Calculated properties

When a Si-for-Hf substitution adjacent to a Sc-for-Hf substitution in monoclinic hafnium(IV) oxide [P2_1/c] (charge -1, C1 symmetry, local vibrational mode: the highest of 2, mainly a stretch of O-Si) is calculated with PBEsol at r2SCAN's lattice (remark: its lab check passed, but had no case like this), the harmonic vibrational frequency is 935 cm⁻¹. When a C atom (in C11H21O2; bonded to 2 C and O) of reacted 2,2,6,6-tetramethyl-3,5-heptanedione (enol) (turned into C11H21O2 (with H from the slab, on Si)) on silicon (100) surface in the 2×1 reconstruction with one hydrogen atom bonded to each dimer atom (at a coverage of 0.42/nm²) is calculated with PBEsol ΔSCF on r2SCAN+rVV10 geometries (remark: not checked against measurements; other products may be lower), the core-level C 1s binding-energy shift (relative to C bonded to O and 2 C in gaseous Hthd, 1.32, 1.37 and 1.51 Å from its heavy neighbours) is -1.73 eV.